formula & symmetry & system & method & remark & result \\
\hline
CoAl6Si2 & P31m & - & DFT (r2SCAN) & - & electronic density of states near the Fermi level (within about 0.4 eV) 0.239 states/eV per atom \\
4Ha-niobium(IV) selenide & - & - & rev-vdW-DF2 & - & electronic density of states near the Fermi level (within about 0.4 eV) 0.745 states/eV per atom \\
Mn5Si3-type Y5Si3 & - & K_Y center (15-fold site), 1 in 20 & hybrid DFT (HSE06) & - & electronic density of states near the Fermi level (within about 0.4 eV) 0.431 states/eV per atom \\
Ta2MoSi2C5 & P3m1 & B_Si center (site 1 of 2), 1 in 8 & rev-vdW-DF2 & - & electronic density of states near the Fermi level (within about 0.4 eV) 0.428 states/eV per atom \\
VSnS4 & P2/c & - & HSE06+D3(BJ) & - & electronic density of states near the Fermi level (within about 0.4 eV) 0.052 states/eV per atom; spin polarisation in the vicinity of the Fermi level 97.57 %; maximum atom-resolved spin moment 1.077 Bohr magnetons \\
Sc3Co8Sn & P3m1 & Ru_Co center (site 1 of 4), 1 in 24 & DFT (PBEsol) & - & electronic density of states near the Fermi level (within about 0.4 eV) 1.207 states/eV per atom; spin polarisation in the vicinity of the Fermi level -32.05 %; total spin magnetic moment of the cell 18.51 Bohr magnetons; maximum atom-resolved spin moment 1.033 Bohr magnetons \\
IrCoGe2Si2 & C2/m & - & DFT (PBEsol) & - & electronic density of states near the Fermi level (within about 0.4 eV) 0.381 states/eV per atom \\
GaAl2B2P2N3 & Cm & - & TM & - & electronic density of states near the Fermi level (within about 0.4 eV) 0.052 states/eV per atom \\
Sc4C2Bi & R-3m & Cd_Bi center, 1 in 4 & hybrid DFT (HSE06) & - & electronic density of states near the Fermi level (within about 0.4 eV) 0.434 states/eV per atom \\
CaZrIr4Si4 & P4/mmm & Bi substituting for Si (site 2 of 2), 1 in 16 & r2SCAN+SOC & - & electronic density of states near the Fermi level (within about 0.4 eV) 0.289 states/eV per atom \\
HfNi6Sb & P4/mmm & Ta_Hf center, 1 in 4 & HISS & - & electronic density of states near the Fermi level (within about 0.4 eV) 0.371 states/eV per atom \\
Ba5Ag & P4/mmm & Pt substituting for Ag, 1 in 4 & hybrid DFT (HSE06) & - & electronic density of states near the Fermi level (within about 0.4 eV) 1.151 states/eV per atom \\
MnCoSb & Fm-3m & Ge_Sb center (site 1 of 2), 1 in 8 & hybrid DFT (HSE06) & - & electronic density of states near the Fermi level (within about 0.4 eV) 0.331 states/eV per atom; spin polarisation in the vicinity of the Fermi level 9.90 %; total spin magnetic moment of the cell 39.23 Bohr magnetons; maximum atom-resolved spin moment 3.957 Bohr magnetons \\
V3Te2 & I4/mmm & v_V^0 center (9-fold site), 25-atom cell & HSEsol & - & electronic density of states near the Fermi level (within about 0.4 eV) 0.518 states/eV per atom \\
La8SbP3Te4 & R-3m & neutral Te vacancy (site 2 of 2), 32-atom cell & DFT-LDA & - & electronic density of states near the Fermi level (within about 0.4 eV) 0.495 states/eV per atom \\
Ti7Al & Fm-3m & Ga_Al center, 1 in 4 & r2SCAN+D3(BJ)-ATM & - & electronic density of states near the Fermi level (within about 0.4 eV) 1.357 states/eV per atom \\
La2IrRhP2O2 & P-4m2 & V_O^0 center (site 1 of 2), 32-atom cell & r2SCAN+D3(BJ) & - & electronic density of states near the Fermi level (within about 0.4 eV) 0.470 states/eV per atom \\
HfZr2N3 & P-6m2 & - & hybrid DFT (HSE06) & - & electronic density of states near the Fermi level (within about 0.4 eV) 0.191 states/eV per atom \\
La2ScZrAs4 & P2/m & La_Sc^0 center, 32-atom cell & DFT (r2SCAN) & - & electronic density of states near the Fermi level (within about 0.4 eV) 0.276 states/eV per atom \\
NbRu2Al & Fm-3m & Cr substituting for Al, 1 in 8 & r2SCAN+rVV10 & - & electronic density of states near the Fermi level (within about 0.4 eV) 0.186 states/eV per atom; spin polarisation in the vicinity of the Fermi level 59.06 %; total spin magnetic moment of the cell 2.994 Bohr magnetons; maximum atom-resolved spin moment 2.925 Bohr magnetons \\
La5Ag2In & I4/mcm & La_i^0 center, 32-atom cell & r2SCAN+SOC & - & electronic density of states near the Fermi level (within about 0.4 eV) 1.119 states/eV per atom \\
BaPdP & P-6m2 & - & HLE17 & doubtful & electronic density of states near the Fermi level (within about 0.4 eV) 0.613 states/eV per atom \\
Y2Pd4CuGa3 & P-4m2 & Ga_Cu^0 center, 40-atom cell & HISS & - & electronic density of states near the Fermi level (within about 0.4 eV) 0.414 states/eV per atom \\
ordered Ge0.125Si0.875 & R-3m & As_Ge center, under +0.8% of biaxial strain in the (0001) plane ({111} on the underlying cubic axes), 1 in 4 & hybrid DFT (HSE06) & - & electronic density of states near the Fermi level (within about 0.4 eV) 0.363 states/eV per atom \\